Compound; Symmetry; Theory; Result; measured
B2 Ca2 Li4 O7; #12; DFT (r2SCAN); "density 2.50 g/cm³; energy above competing phases 33 meV/atom; cohesive energy 5.53 eV/atom"; -
Mn5 O8; #12; DFT (r2SCAN); "density 5.00 g/cm³; cohesive energy 5.06 eV/atom"; density 4.85 g/cm³ (monoclinic, 293 K)
Be1 Cr6 Ge1 O12; #161; r²SCAN+U; "density 5.15 g/cm³; energy above competing phases 58 meV/atom"; -
AlOBr (aluminum oxybromide); #29; r²SCAN+D4; "density 3.38 g/cm³; energy above competing phases 24 meV/atom"; -
Eu1 P2 Ru2; #139; DFT (PBE); "density 8.02 g/cm³; cohesive energy 5.46 eV/atom; states at Fermi level 0.53 per eV per atom"; -
GdAl2Ge2; P-3m1; DFT (PBE); "density 5.53 g/cm³; energy above competing phases -19 meV/atom; cohesive energy 4.04 eV/atom; states at Fermi level 0.44 per eV per atom"; -
O1 Se1 Zr1; #129; DFT (r2SCAN); "density 6.86 g/cm³; energy above competing phases 58 meV/atom"; -
KNaMn4P4; P4/mmm; DFT (r2SCAN); "density 3.54 g/cm³; energy above competing phases 5 meV/atom; cohesive energy 3.50 eV/atom; states at Fermi level 0.20 per eV per atom"; -
Ru2MnSb; Fm-3m; DFT (PBE); "density 10.37 g/cm³; energy above competing phases 16 meV/atom; cohesive energy 5.10 eV/atom; states at Fermi level 0.77 per eV per atom"; -
F6 Ni1 Rh1; #148; r²SCAN+U; "density 4.81 g/cm³; energy above competing phases -41 meV/atom"; -
C4 Ta1 U1 Zr2; #160; DFT (r2SCAN); "density 10.33 g/cm³; energy above competing phases 31 meV/atom; cohesive energy 7.68 eV/atom; states at Fermi level 0.43 per eV per atom"; -
B7 Ca2 Si1; #65; DFT (r2SCAN); "density 2.47 g/cm³; energy above competing phases 12 meV/atom; cohesive energy 5.70 eV/atom; states at Fermi level 0.11 per eV per atom"; -